Calculated properties

formula	space group	system	theory	result
Ca6PdBi2	P-62m	-	r2SCAN meta-GGA	cell parameter a 8.445 Å; c-axis lattice parameter 4.534 Å; volumetric mass density 4.535 g/cm³; mean nearest-neighbor separation 3.224 Å; shortest interatomic contact 3.057 Å
SrI2	Pbca	Te substituting for I (3-fold site), 1 in 16	HSE06 hybrid DFT	cell parameter a 8.029 Å; length of lattice vector b 15.61 Å; c-axis lattice parameter 8.251 Å; ⟨d⟩ from the doped site to its 3 NNs 3.346 Å; relative variation of the volume per atom 0.209 %
Al<sub>3</sub>Zn<sub>4</sub>La<sub>2</sub>Si	C222, orthorhombic	substitutional magnesium impurity at the zinc site (MgZn) (site 2 of 3), 1 in every 12 substituted	r2SCAN meta-GGA	cell parameter a 6.102 Å; length of lattice vector b 6.136 Å; c-axis lattice parameter 10.62 Å; ⟨d⟩ from the doped site to its 4 NNs 2.684 Å; relative variation of the volume per atom 1.553 %
VPd6In	P4/mmm	Mo substituting for V, 1 in 4	r2SCAN meta-GGA	cell parameter a 3.941 Å; c-axis lattice parameter 7.912 Å; ⟨d⟩ from the doped site to its 12 NNs 2.736 Å; relative variation of the volume per atom 0.486 %
Ba2AuCuAs2	P-6m2	-	r2SCAN meta-GGA	cell parameter a 4.474 Å; c-axis lattice parameter 9.168 Å; volumetric mass density 7.157 g/cm³; mean nearest-neighbor separation 2.868 Å; shortest interatomic contact 2.583 Å
Pt<sub>2</sub>B	P6<sub>3</sub>/mmc, hexagonal	-	GGA-PBEsol	cell parameter a 2.902 Å; c-axis lattice parameter 10.33 Å
La3YPt8	Cm	-	r2SCAN meta-GGA	cell parameter a 9.530 Å; length of lattice vector b 5.501 Å; c-axis lattice parameter 9.527 Å
RhY<sub>2</sub>Si<sub>2</sub>	C2/m, monoclinic	-	r2SCAN meta-GGA	cell parameter a 10.57 Å; length of lattice vector b 4.210 Å; c-axis lattice parameter 10.08 Å
NiRhP	P4/nmm, tetragonal	substitutional gold impurity at the nickel site (AuNi), 1 in every 8 substituted	r2SCAN meta-GGA	cell parameter a 3.536 Å; c-axis lattice parameter 5.897 Å; ⟨d⟩ from the doped site to its 12 NNs 2.611 Å; relative variation of the volume per atom 3.765 %
B8 aluminum arsenide	-	substitutional copper impurity at the aluminum site (CuAl), doped with 16.7% copper	r2SCAN meta-GGA	cell parameter a 3.779 Å; c-axis lattice parameter 5.757 Å; ⟨d⟩ from the doped site to its 6 NNs 2.601 Å; relative variation of the volume per atom -1.487 %
9R-barium ruthenate	-	substitutional indium impurity at the ruthenium site (InRu) (site 1 of 2), 1 in every 6 substituted	r2SCAN meta-GGA	cell parameter a 5.765 Å; c-axis lattice parameter 22.08 Å; ⟨d⟩ from the doped site to its 6 NNs 2.158 Å; relative variation of the volume per atom 2.927 %
orthorhombic calcium zirconate	-	substitutional erbium impurity at the calcium site (ErCa), 1 in every 8 substituted	GGA-PBEsol	cell parameter a 5.749 Å; length of lattice vector b 7.974 Å; c-axis lattice parameter 5.551 Å; ⟨d⟩ from the doped site to its 8 NNs 2.515 Å; relative variation of the volume per atom 0.081 %